{"compound": "Mg-Ni-Al compound MgNi6Al5", "space_group": "Immm", "method": "r²SCAN", "R at λ = 450 nm [%]": 47, "R at λ = 550 nm [%]": 37, "R at λ = 633 nm [%]": 38, "R at λ = 650 nm [%]": 40}
{"compound": "Y4P2SeS", "space_group": "P2/m", "method": "r²SCAN", "R at λ = 450 nm [%]": 23, "R at λ = 550 nm [%]": 14, "R at λ = 633 nm [%]": 5, "R at λ = 650 nm [%]": 6}
{"compound": "Mg-Pd-In compound Mg8PdIn2", "space_group": "I4/mmm", "method": "r²SCAN", "R at λ = 450 nm [%]": 80, "R at λ = 550 nm [%]": 78, "R at λ = 633 nm [%]": 78, "R at λ = 650 nm [%]": 78}
{"compound": "ordered Mg0.5Zn0.5Ga", "space_group": "Pnma", "method": "r²SCAN", "R at λ = 450 nm [%]": 79, "R at λ = 550 nm [%]": 76, "R at λ = 633 nm [%]": 73, "R at λ = 650 nm [%]": 72}
{"compound": "Ca-Zn-Sn compound Ca2ZnSn", "space_group": "P21/m", "method": "r²SCAN", "R at λ = 450 nm [%]": 53, "R at λ = 550 nm [%]": 58, "R at λ = 633 nm [%]": 61, "R at λ = 650 nm [%]": 62}
{"compound": "SrRh6Ga12", "space_group": "R-3m", "method": "r²SCAN", "R at λ = 450 nm [%]": 51, "R at λ = 550 nm [%]": 48, "R at λ = 633 nm [%]": 54, "R at λ = 650 nm [%]": 54}
{"compound": "Pd-Pt-Cu compound Pd6PtCu", "space_group": "P4/mmm", "method": "r²SCAN", "R at λ = 450 nm [%]": 66, "R at λ = 550 nm [%]": 70, "R at λ = 633 nm [%]": 73, "R at λ = 650 nm [%]": 74}
{"compound": "La-Ru compound La2Ru", "space_group": "Pnma", "method": "r²SCAN", "R at λ = 450 nm [%]": 53, "R at λ = 550 nm [%]": 52, "R at λ = 633 nm [%]": 53, "R at λ = 650 nm [%]": 53}
{"compound": "scandium rhodium telluride (Sc6RhTe2)", "space_group": "P-62m", "method": "r²SCAN", "R at λ = 450 nm [%]": 38, "R at λ = 550 nm [%]": 42, "R at λ = 633 nm [%]": 52, "R at λ = 650 nm [%]": 53}
{"compound": "lithium copper phosphide (Li3CuP3)", "space_group": "C2/m", "method": "r²SCAN", "R at λ = 450 nm [%]": 27, "R at λ = 550 nm [%]": 27, "R at λ = 633 nm [%]": 25, "R at λ = 650 nm [%]": 24}
{"compound": "Sr2Zn4Ga", "space_group": "P21/m", "method": "r²SCAN", "R at λ = 450 nm [%]": 58, "R at λ = 550 nm [%]": 60, "R at λ = 633 nm [%]": 60, "R at λ = 650 nm [%]": 60}
{"compound": "Zr-Ru-In compound Zr2RuIn", "space_group": "P2/m", "method": "r²SCAN", "R at λ = 450 nm [%]": 51, "R at λ = 550 nm [%]": 55, "R at λ = 633 nm [%]": 58, "R at λ = 650 nm [%]": 58}